{"compound": "an O vacancy with added S near the interface of amorphous HfO2 on amorphous In2O3", "system": "5.4 Å into the amorphous HfO2 from interface 1", "method": "HISS", "remark": "one site in one model; the defect moves or rebonds away from this site; includes a wider rearrangement of the stack; an unsure charge correction; its depth differs with its charge; the same calculation in HSE06 missed its lab check", "(+6/0) charge transition level above the a-In2O3 VBM [eV]": 2.72}